First-principles data

4H-SiC, Si-site Mg neighboring Si-site vanadium, 4H polytype, charge 0, spin 1/2, on the hexagonal site of Si and the quasi-cubic site of Si, about C1 symmetry, nucleus: Si with 4 C at 1.85 to 1.89 Å, 1.85 Å from the atom with the most spin, the lower in isotropic coupling's size of 2 such
functional: r2SCAN on HSE06 geometries
remark: the isotropic part lacks core polarization
Si-29 contact hyperfine constant: 22.5 MHz
anisotropic part b of the silicon-29 hyperfine interaction (where A∥ = a + 2b): 0.44 MHz

c-Si, Mg at an interstitial site (Mgᵢ), charge +1, spin 1/2, about Td symmetry, nucleus: Si with 4 Si at 2.36 to 2.43 Å and 1 Mg at 2.78 Å, 2.78 Å from the atom with the most spin, mean of 6 alike
functional: DD-PBE0 on HSE06 geometries
remark: probably depends on the cell's size; sensitive to the k-mesh; rough, as it's sensitive to the k-mesh; the isotropic part lacks core polarization
Si-29 contact hyperfine constant: -14.4 MHz
anisotropic part b of the silicon-29 hyperfine interaction (where A∥ = a + 2b): 0.20 MHz

zinc-blende SiGe, Mn at an interstitial site (Mnᵢ), an ordered alloy, charge +1, spin 2, about C3v symmetry, nucleus: Si with 1 Mn at 2.40 Å and 4 Ge at 2.40 to 2.47 Å, 2.4 Å from the atom with the most spin
functional: HSE06 hybrid DFT
remark: the isotropic part lacks core polarization
Si-29 contact hyperfine constant: 17.7 MHz
anisotropic part b of the silicon-29 hyperfine interaction (where A∥ = a + 2b): 1.35 MHz